{"formula": "SrMgRh2Ge2", "sg": "P-3m1", "case": "on the lattice of CaMgRh2Ge2", "xc": "DFT (PBEsol)", "computed band gap [eV]": 0.00}
{"formula": "Pd2AuIn", "sg": "P4/mmm", "xc": "HISS", "computed band gap [eV]": 0.00}
{"formula": "RbLi2InBr5Cl", "sg": "P1", "xc": "HSE06 hybrid DFT", "computed band gap [eV]": 4.20}
{"formula": "Ag2Zn5Al", "sg": "I4/mmm", "xc": "DFT (PBEsol)", "computed band gap [eV]": 0.00}